Simulation summary

Formula & Functional & Theoretical band-gap energy [eV] & lab value \\
\hline
1T-calcium diiodide & HSE06+D3 & 4.74 & band gap 6.0 eV \\